crystalline Rh gate electrode on HfSiO4, interfacial oxygen 4.5 nm⁻²; r²SCAN (remark: a learned potential made the glass; this method failed its lab check); WF_eff 5.763 eV
I4/mcm TiSb2(112) on I4/mmm Pa(110); r2SCAN+rVV10; separation work 2.41 J m⁻²; smallest cross-interface atomic separation 3.02 Å; work function of TiSb2 minus that of Pa 0.87 eV
BiO2(11-1)/ScAlN2(100) [wurtzite (11-20)] stack; r2SCAN+rVV10; separation work 1.73 J m⁻²; smallest cross-interface atomic separation 1.78 Å; interfacial dipole -0.71 eV
GaN/La0.7Si0.3ON0.43 interface; r2SCAN with hybrid band edges (remark: a learned potential made the glass); hole barrier height -0.771 eV
PdCu contact to diamond(111); r2SCAN with HSE06 band edges (remark: this method failed its lab check); n-SBH 4.10 eV; p-SBH 1.20 eV
YInO3(10-10)/ScPtSb(100) stack; r2SCAN+rVV10; separation work 1.94 J m⁻²; smallest cross-interface atomic separation 1.91 Å; interfacial dipole -0.88 eV
BaNbO3(110)/LaFeO3(100) stack; r2SCAN+rVV10 (remark: this method failed a lab check: work of separation); separation work 3.34 J m⁻²
LaTe(100)/AlN(10-10) contact; r2SCAN+rVV10 with HSE06 band edges (remark: this method failed a lab check: a barrier's change between two metals on one substrate); n-SBH 2.19 eV; p-SBH 3.46 eV
In0.25Al0.75As0.125P0.875/AlGaP (81.25% Al), strained to GaP (001); HSE06 with spin–orbit coupling; electron barrier from In0.25Al0.75As0.125P0.875 into Al0.8125Ga0.1875P 0.021 eV; hole barrier from In0.25Al0.75As0.125P0.875 into Al0.8125Ga0.1875P 0.277 eV; calculated band gap Eg of In0.25Al0.75As0.125P0.875 1.910 eV; calculated band gap Eg of Al0.8125Ga0.1875P 2.208 eV
V3Si on Si(001), with segregated Y; r²SCAN; interface energy per unit area 0.75 J m⁻²
BaO-terminated cubic perovskite-type BaTiO3(001) covered by Ir(111); r2SCAN+rVV10 (remark: this method failed a lab check: a work of adhesion's change between two substrates); ideal work of separation (W_sep) 0.78 J m⁻²; effective work of adhesion min(W_sep, 2γ_metal) 0.78 J m⁻²; Young–Dupré contact angle 137 degrees
NaCl(110)/hexagonal MoTe2(0001) heterointerface; r2SCAN+rVV10 with HSE06 band edges; hole barrier from NaCl into MoTe2 -2.33 eV; electron barrier from MoTe2 into NaCl 3.14 eV